crystal, space group, case, theory, result
Co2HfSi2, I4/mmm, "Sr substituting for Hf, 1 in 5", r2SCAN, lattice constant a 3.756 Å; lattice constant c 9.579 Å; mean distance from the doped site to its 16 nearest neighbours 3.001 Å; change in volume per atom 3.411 %
AuAlS2, "P2/c, monoclinic", -, HSE06, lattice constant a 6.956 Å; lattice constant b 3.549 Å; lattice constant c 6.152 Å; density 6.353 g/cm³; mean distance to the nearest neighbour 2.346 Å; β of the conventional cell 97.47 °
Hf2TaS5Te, "P3m1, trigonal", "substitutional gallium on the hafnium site (6-fold site), 1-in-8 replacement", r²SCAN+D3(BJ), lattice constant a 3.575 Å; lattice constant c 17.96 Å; mean distance from the doped site to its 6 nearest neighbours 2.478 Å; change in volume per atom -1.624 %
HfZr2TiTe8, "P2/m, monoclinic", -, r²SCAN+D3(BJ), lattice constant a 6.709 Å; lattice constant b 7.854 Å; lattice constant c 6.789 Å; density 6.636 g/cm³; mean distance to the nearest neighbour 2.833 Å; β of the conventional cell 90.00 °
chalcopyrite CuAlS2, I-42d, "Pd substituting for Al, 1 in 8", r2SCAN, lattice constant a 5.293 Å; lattice constant c 10.54 Å; mean distance from the doped site to its 4 nearest neighbours 2.364 Å; change in volume per atom 0.508 %
Y4C5, "Pbam, orthorhombic", -, r2SCAN, lattice constant a 6.593 Å; lattice constant b 11.97 Å; lattice constant c 3.671 Å
CaIrInGa2Al, "Pmma, orthorhombic", -, r2SCAN, lattice constant a 7.795 Å; lattice constant b 4.180 Å; lattice constant c 7.136 Å; density 7.335 g/cm³; mean distance to the nearest neighbour 2.640 Å; shortest distance between two atoms 2.402 Å
Ni2Ge, P63/mmc, "Co substituting for Ni (14-fold site), 1 in 24", r2SCAN, lattice constant a 3.977 Å; lattice constant c 5.032 Å; mean distance from the doped site to its 14 nearest neighbours 2.600 Å; change in volume per atom -0.153 %
Mg2PdO4, "Imma, orthorhombic", "substitutional beryllium on the magnesium site (6-fold site), 1-in-16 replacement", r2SCAN, lattice constant a 5.886 Å; lattice constant b 6.019 Å; lattice constant c 8.485 Å; mean distance from the doped site to its 6 nearest neighbours 1.903 Å; change in volume per atom -1.492 %
Pb3CdTe4, Cmmm, "Tl substituting for Pb (site 2 of 2), 1 in 12", PBEsol, lattice constant a 8.958 Å; lattice constant b 12.69 Å; lattice constant c 4.460 Å; mean distance from the doped site to its 6 nearest neighbours 3.330 Å; change in volume per atom -0.095 %
Ti2InN MAX phase, -, "substitutional chromium on the titanium site, 1-in-16 replacement", PBEsol, lattice constant a 3.044 Å; lattice constant c 13.85 Å; mean distance from the doped site to its 3 nearest neighbours 2.037 Å; change in volume per atom -0.837 %
Ca3MgIn12, P4/mmm, -, r2SCAN, lattice constant a 4.714 Å; lattice constant c 18.27 Å